DFT results

| crystal | case | functional | remark | result |
|---|---|---|---|---|
| amorphous SiO2 surface with an OH density of 4.1 nm⁻² | reaction O-[C5H10F3Si]* + HfCl4 → O-HfCl3* + [C5H10F3Si]Cl at a full inhibitor layer of (dimethylamino)dimethyl(3,3,3-trifluoropropyl)silane (bound by SiMe2(C2H4CF3)(NMe2) + H* → SiC5H10F3* + C2H7N; 2.1 per nm²), less one molecule per cell,, 1.45 nm² supercell, gas pressure 10 Pa | transition-state theory on r²SCAN+rVV10 | not checked against measurements; one patch of a glass that a learned potential made; the slab has a lower form; with estimated vibrations | log10 of the net rate per site in s⁻¹, ignoring competing reactions (150 °C) -5.5; log10 of the net rate per site in s⁻¹, ignoring competing reactions (250 °C) -4.6; log10 of the net rate per site in s⁻¹, ignoring competing reactions (350 °C) -4.0 |
| clean (110) surface of tungsten | reaction Mo(MeCp)(CO)2(NO) → O* + C8H7MoNO2* (Mo(MeCp)(CO)2(NO) = dicarbonyl(methylcyclopentadienyl)(nitrosyl)molybdenum) at a full inhibitor layer of butanethiol (bound by BuSH → C4H9S* + ½ H2; 6.1 per nm²), 1.48 nm² supercell, gas pressure 10 Pa | transition-state theory on optB88-vdW//r²SCAN+rVV10 | not checked against measurements; a structure isn't fully relaxed; from a constrained structure, not a true saddle; the inhibitors move aside, over an unknown barrier; with estimated vibrations | Arrhenius activation energy of the reaction from the adsorbed state (250 °C) 5.00 eV; log10 of the rate constant of the reaction from the adsorbed state in s⁻¹ (250 °C) -39.3; log10 of the reaction probability per collision (250 °C) -52.7 |
| monoclinic HfO2(-111) hydroxylated to 2.3 OH/nm² at terminal sites and 2.3 OH/nm² at bridging sites | reaction O-H* + HfCl4 → O-HfCl3* + HCl at a full inhibitor layer of (dimethylamino)trimethylsilane (bound by SiMe3(NMe2) + H* → SiC3H9* + C2H7N; 3.1 per nm²), slab cell with a surface area of 1.31 nm² | r²SCAN+rVV10 | an unconfirmed saddle | reacting H-Cl distance at the transition state 1.29 Å; reacting Hf-O distance at the transition state 1.92 Å; reacting O-H distance at the transition state 2.47 Å; reacting Hf-Cl distance at the transition state 3.31 Å |
| bare (100) face of TiN | inhibitor layer of 1,3-diisopropylimidazol-2-ylidene (bound by IiPr → C9H15N2* + ½ H2), supercell area 1.78 nm², surface density 0.6 molecules per nm² | r²SCAN+rVV10 | its electronic state is in doubt | fraction of the surface covered by the molecules' van der Waals spheres 0.30; diameter of the widest opening 8.3 Å; mean height of the molecules' top atoms above the surface 5.3 Å |
| bare Cu(111) | trihydrido(trimethylamine)aluminium adsorbed on a full inhibitor layer of butanethiol (bound by BuSH → C4H9S* + ½ H2; 6.1 per nm²), less one molecule per cell,, 1.48 nm² cell | optB88-vdW//r²SCAN+rVV10 | not checked against measurements; it binds more strongly between the inhibitors | molecular adsorption energy (negative if bound) -0.56 eV |
| clean (0001) surface of ruthenium | reaction Ru(tmm)(CO)3 → C7H5O3Ru* + H* (by C-H scission; Ru(tmm)(CO)3 = tricarbonyl(trimethylenemethane)ruthenium) at a full inhibitor layer of phenylphosphonic acid (bound by PhPO3H2 → PC6H6O3* + ½ H2; 1.9 per nm²), slab cell with a surface area of 1.57 nm² | r²SCAN+rVV10 | not checked against measurements; the inhibitors move aside, over an unknown barrier | reaction energy (from the separated reactants to the adsorbed products) 0.57 eV |
| NH2/NH-terminated amorphous Si3N4 (4.3 NH2/nm², 4.3 NH/nm²) | reaction Ru(tmm)(CO)3 → Ru(tmm)(CO)2* + CO (Ru(tmm)(CO)3 = tricarbonyl(trimethylenemethane)ruthenium) at a full inhibitor layer of pinacolborane (bound by HBpin + H* → BC6H12O2* + H2; 1.7 per nm²), 1.16 nm² supercell, gas pressure 10 Pa | transition-state theory on r²SCAN+rVV10 | not checked against measurements; from a constrained structure, not a true saddle; its edge-sharing tetrahedra may be unusually reactive; one patch of a glass that a learned potential made; the constraint may raise the top; the slab has a lower form; with estimated vibrations | log10 of the prefactor of the reaction from the adsorbed state in s⁻¹ (250 °C) 13.5; log10 of the rate constant of the reaction from the adsorbed state in s⁻¹ (250 °C) -15.6 |
| OH-terminated a-MoO3 (4.1 OH/nm²) as a model for molybdenum native oxide | reaction O-H* + Ru(tmm)(CO)3 → O-Ru(CO)3(tmm·H)* (Ru(tmm)(CO)3 = tricarbonyl(trimethylenemethane)ruthenium) at a full inhibitor layer of bis(dimethylamino)dimethylsilane (bound by SiMe2(NMe2)2 + H* → SiC4H12N* + C2H7N; 2.0 per nm²), less one molecule per cell,, slab cell with a surface area of 1.46 nm² | r²SCAN+rVV10 | an unconfirmed saddle; one patch of a glass that a learned potential made | reacting H-C distance at the transition state 1.36 Å; reacting Ru-O distance at the transition state 3.78 Å; reacting O-H distance at the transition state 1.34 Å; reacting Ru-C distance at the transition state 2.41 Å |